DFT results

With r²SCAN, we obtain for Pb3CdSeTe3 (010) (space group Amm2) (13.2 Å film) (remark: doubtful: the cell's symmetry or starting geometry may have kept it from a lower structure) an E_vac − E_CBM of 4.46 eV.

With HSE06, we obtain for the (100) surface of InGa2P3 (space group C2) (11.8 Å film) an E_vac − E_CBM of 3.74 eV.

With HSE06, we obtain for a (010)-oriented surface of cobalt pyrophosphate (Co2P2O7) (space group P2_1/c) (14.5 Å film) (remark: not the ground state) an E_vac − E_CBM of 3.27 eV.

Calculations on Sc2In3N5 (11-20) (space group R3m) (5.2 Å film) with optPBE-vdW yield an E_vac − E_CBM of 4.01 eV.

With HSE06, we obtain for K2CdSiTe4 (100) (space group I-42m) (12.7 Å film) an E_vac − E_CBM of 3.63 eV.

With LDA, we obtain for the (11-20) surface of KMg2Cd2As3 (space group R-3m) (8.8 Å film) an E_vac − E_CBM of 3.67 eV.

Calculations on AgTeI (010) (space group C2/m) (4.2 Å film) with HISS+SOC yield an E_vac − E_CBM of 5.01 eV.

Calculations on the (11-20) surface of ZnMoF6 (space group R-3) (13.0 Å film) with r2SCAN+rVV10 yield an E_vac − E_CBM of 6.11 eV.

With r2SCAN+D3(BJ), we obtain for a sheet of In2Ga6Se7S (space group Cm) (2 layers) (remark: doubtful) an E_vac − E_CBM of 3.89 eV.

When Cr2O3 (R-3c) is measured, the electron affinity is 3.93 eV. With HSE06, we obtain for a (010)-oriented surface of chromium(III) oxide (Cr2O3) (space group Immm) (7.7 Å film) (remark: not the ground state) an E_vac − E_CBM of 2.93 eV.

With rVV10, we obtain for a sheet of VNICl3 (space group P-1) (2 layers) an E_vac − E_CBM of 5.62 eV.

With r²SCAN, we obtain for Ga3BNAs3 (010) (space group Cm) (3.7 Å film) an E_vac − E_CBM of 3.46 eV.

With HISS, we obtain for the (010) surface of CdZn4Se2Te3 (space group Cm) (4.2 Å film) an E_vac − E_CBM of 2.93 eV.

With r2SCAN+D3(BJ)-ATM+SOC, we obtain for a sheet of InS (space group R-3m) (4 layers) an E_vac − E_CBM of 4.69 eV.

Calculations on the (100) surface of CsCaBr3 (space group Cmcm) (6.4 Å film) with vdW-DF3-opt1 yield an E_vac − E_CBM of 2.01 eV.

Calculations on Cd3ZnS3Se (010) (space group Cm) (10.2 Å film) with r2SCAN+D3(BJ) yield an E_vac − E_CBM of 4.01 eV.

With PBEsol, we obtain for Pb6Se5Te (10-10) (space group P-3m1) (3.8 Å film) an E_vac − E_CBM of 3.84 eV.

With PBEsol, we obtain for the (110) surface of HoAsO4 (space group I41/amd) (7.5 Å film) an E_vac − E_CBM of 6.02 eV.

With HSE06, we obtain for CaZnO2 (001) (space group Pnma) (10.7 Å film) an E_vac − E_CBM of 3.52 eV.

With r²SCAN, we obtain for a (11-20)-oriented surface of lithium hexafluoroplumbate (Li2PbF6) (space group P-31m) (7.6 Å film) an E_vac − E_CBM of 7.34 eV.

With PBEsol+D3, we obtain for BaCu2Se2 (11-20) (space group P-3m1) (10.4 Å film) an E_vac − E_CBM of 2.86 eV.

With HSE06, we obtain for Ag2AuVS4 (100) (space group I-42m) (5.5 Å film) an E_vac − E_CBM of 4.53 eV.

Calculations on the (100) surface of Ca2MgSe3 (space group Immm) (8.1 Å film) with PBEsol yield an E_vac − E_CBM of 3.24 eV.

Calculations on the (11-20) surface of GaAl4P2As3 (space group R3m) (7.9 Å film) with r2SCAN+SOC yield an E_vac − E_CBM of 4.15 eV.